We ran DFT-r2SCAN on Y6In2ON [Fm-3m] and found that its incompressibility is 89 GPa.

We ran r2SCAN+U+rVV10 on Co5MgMnO12 [P1] and found that its incompressibility is 97 GPa.

When Ca2Nb3O8 [C2/m] is calculated with DFT-r2SCAN, the incompressibility is 137 GPa.

We ran DFT-r2SCAN on Hf5MgN6 [C2/m] and found that its incompressibility is 261 GPa.

We ran DFT-r2SCAN on Sc2Zr2N3 [C2/m] and found that its incompressibility is 179 GPa.

We ran DFT-r2SCAN on Ga3V [I4/mmm] and found that its incompressibility is 131 GPa.

When B4Hf2Mn5 [Fmmm] is calculated with DFT-r2SCAN, the incompressibility is 175 GPa.

We ran r2SCAN+rVV10 on CrGeS3 [R-3] and found that its incompressibility is 43 GPa.

When AlInMnTe4 [I-4] is calculated with r2SCAN+rVV10, the incompressibility is 30 GPa.

We ran DFT-r2SCAN on BaCu2Pd [R3m] and found that its incompressibility is 57 GPa.

We ran DFT-r2SCAN on Ca2Cu5Zn4 [Fmmm] and found that its incompressibility is 79 GPa.

We ran r2SCAN+U on AuCrO4 [P2_1/m] and found that its incompressibility is 29 GPa.

We ran DFT-r2SCAN on La2RuSi3 [Fmmm] and found that its incompressibility is 95 GPa.

When Bi5Co5Nb4 [I-4] is calculated with DFT-r2SCAN, the incompressibility is 135 GPa.

We ran DFT-r2SCAN on BaMg2Sn2Zn2 [R-3m] and found that its incompressibility is 42 GPa.

When Ni3Pb2S2 [R-3m] is calculated with DFT-r2SCAN, the incompressibility is 69 GPa.

We ran DFT-r2SCAN on Hf4PtAg [P4/mmm] and found that its incompressibility is 138 GPa.

When Pt4Cu5 [I4/mmm] is calculated with DFT-r2SCAN, the incompressibility is 210 GPa.

We ran r2SCAN+rVV10 on Nb2S6Ti [C2/m] and found that its incompressibility is 47 GPa.

We ran DFT-r2SCAN on ordered W0.75Mo0.25Fe2 [P3m1] and found that its incompressibility is 220 GPa.

When AgF8La2 [C2/m] is calculated with DFT-r2SCAN, the incompressibility is 36 GPa.

We ran DFT-r2SCAN on CaGeHNaO4 [P2_1] and found that its incompressibility is 82 GPa.

When DyCo(CN)6·4H2O [Cmcm] is calculated with r2SCAN+rVV10, the incompressibility is 44 GPa.

When TmTe3 [Cmcm] is calculated with r2SCAN+rVV10, the incompressibility is 47 GPa.

When CoNi2O8P2 [P2_1] is calculated with r2SCAN+U, the incompressibility is 109 GPa.

When La4Mn5O22Si4 [C2/m] is calculated with r2SCAN+U, the incompressibility is 142 GPa.

We ran r2SCAN+U on 6H-BaCrO3 [P63/mmc] and found that its incompressibility is 149 GPa.

We ran DFT-r2SCAN on ordered ZnSn0.5Ge0.5N2 [I-4] and found that its incompressibility is 168 GPa.

When AsC2PTi4 [P-6m2] is calculated with DFT-r2SCAN, the incompressibility is 188 GPa.

We ran DFT-r2SCAN on GaLaPRh2 [P4/nmm] and found that its incompressibility is 148 GPa.

We ran r2SCAN+U+rVV10 on C2H9CoNO7P2 [P-1] and found that its incompressibility is 42 GPa.

We ran DFT-r2SCAN on CuScSe2 [C2/m] and found that its incompressibility is 62 GPa.